Calculated properties

crystal & space group & case & functional & result \\
\hline
LaRuSi3 & I4mm & - & PBEsol, fully quasi-harmonic & PBEsol orientation-averaged coefficient of linear thermal expansion α at 300 K in the full quasiharmonic approximation 8.9 10⁻⁶/K \\
NbOBr$_{2}$ & C2 & gap: HSE06, wavelength: 589, thickness: 500 & r²SCAN+rVV10 with independent particles and HSE06's gap, at long wavelengths & index of refraction n(λ → ∞) at the independent-particle level 2.38; independent-particle birefringence Δn in the long-wavelength limit 0.405 \\
LiTeF5 & I4 & - & r2SCAN & theoretical density 3.48 g/cm^3; energy relative to competing phases 23 meV atom⁻¹; E$_{coh}$ 3.68 eV/atom \\
LiSr2RhH6 & Fm-3m & - & r2SCAN & magnetic moment 0.00 μ_B/atom \\